Simulation summary

crystal	symmetry	case	functional	remark	result
BaPd	#221	hydrogen in an interstitial position	r2SCAN meta-GGA	-	change of the cell's net moment with one H atom added 0.00 μB
CaNd₄Sb₄Te	#139	hydrogen in an interstitial position	r2SCAN meta-GGA	4f moments left out	change of the cell's net moment with one H atom added 0.00 μB
VAlB4	P6/mmm	interstitial H	r2SCAN meta-GGA	-	change of the cell's net moment with one H atom added 0.35 μB
half-Heusler GeHfPt	-	hydrogen in an interstitial position	r2SCAN meta-GGA	-	change of the cell's net moment with one H atom added 0.00 μB
HfGa2-type Al₂Ti	-	hydrogen in an interstitial position	OFR2	-	change of the cell's net moment with one H atom added 0.00 μB
Ti4TaN4	I4/m	interstitial H	r2SCAN meta-GGA	-	change of the cell's net moment with one H atom added 0.00 μB
Ge₆NiSc₂	#12	hydrogen in an interstitial position	BEEF-vdW	-	change of the cell's net moment with one H atom added 0.00 μB
Mg₃Sc	#217	hydrogen in an interstitial position	r2SCAN meta-GGA	-	change of the cell's net moment with one H atom added 0.00 μB
Zn₄Zr	#225	hydrogen in an interstitial position	revTPSS	-	change of the cell's net moment with one H atom added 0.00 μB
alumotantite (aluminum orthotantalate)	-	hydrogen in an interstitial position	r2SCAN meta-GGA	-	change of the cell's net moment with one H atom added 0.00 μB
B₄BeCr₄	#12	hydrogen in an interstitial position	r2SCAN meta-GGA	-	change of the cell's net moment with one H atom added 0.16 μB
CoRh3	P63/mmc	interstitial H	r2SCAN meta-GGA	-	change of the cell's net moment with one H atom added 0.10 μB; net moment lost on adding one H atom -0.10 μB
PdY₂Zn₁₆	#160	hydrogen in an interstitial position	r2SCAN meta-GGA	-	change of the cell's net moment with one H atom added 0.00 μB
In₄PbTe₃	#140	hydrogen in an interstitial position	r2SCAN+rVV10	-	change of the cell's net moment with one H atom added 0.00 μB
fluorite-type AuIn₂	-	hydrogen in an interstitial position	MS2	-	change of the cell's net moment with one H atom added 0.00 μB
BNiTb	#129	hydrogen in an interstitial position	r2SCAN meta-GGA	4f moments left out	change of the cell's net moment with one H atom added -0.13 μB